Simulation summary

Hf4InC2Bi (P-6m2) by r2SCAN => volume 18 A^3/atom
ordered CuSn<sub>0.5</sub>Si<sub>0.5</sub>H<sub>6</sub> (P-1) by r2SCAN => volume 9 A^3/atom
CuMg2GaTe4 (I-42m) by vdW-DF-cx => volume 31 A^3/atom
MnNi2InN (P4/mmm) by PBEsol (remark: doubtful) => volume 11 A^3/atom
Mg<sub>2</sub>Hg<sub>4</sub>SSe<sub>5</sub> (P3m1), -3% (0001) biaxial strain by r²SCAN-L => volume 27 A^3/atom
Ti-Nb compound TiNb<sub>15</sub> (Pm-3m), +2.4% (110) biaxial strain by r2SCAN => volume 18 A^3/atom
rhombohedral CsIrS2 (#160) by MACE-MPA-0 (machine-learned potential) => volume 23 A^3/atom
Mg<sub>5</sub>HgSTe<sub>5</sub> (Pmm2) by r2SCAN (remark: doubtful: two programs disagree under PBEsol) => volume 32 A^3/atom
Cu-Pt-Al compound Cu<sub>3</sub>Pt<sub>9</sub>Al<sub>4</sub> (Amm2) by EAM (force field) (remark: doubtful: it relaxed to a cell whose proportions differ from the given one's by over 8%) => volume 14 A^3/atom
Fe-Al compound Fe<sub>7</sub>Al (I4/mmm) by PBEsol => volume 11 A^3/atom
Sc5BiSe4 (Immm) by PET-OMat-S (machine-learned potential) => volume 22 A^3/atom
Sc4CoCu2Ga (R-3m), +2.4% biaxial strain in the (10-10) plane by PET-OMat-S (machine-learned potential) => volume 18 A^3/atom
rhenium tungsten molybdenum selenide (ReW<sub>2</sub>MoSe<sub>8</sub>) (Imm2) by rev-vdW-DF2 => volume 21 A^3/atom
C<sub>4</sub>O<sub>2</sub>Se<sub>4</sub> (P2<sub>1</sub>/c) by LDA => volume 17 A^3/atom
Al3B3Sb4As2 (P3m1) by PET-OMAD-S (machine-learned potential) => volume 21 A^3/atom
chromium silver telluride (CrAg<sub>3</sub>Te<sub>4</sub>) (P-42m) by PBEsol => volume 26 A^3/atom